First-principles data

* Sr3LaAl8 in P3m1: r²SCAN width of hyperbolic range 0.00 eV, mean interband ε2 from 800 to 2500 nm 42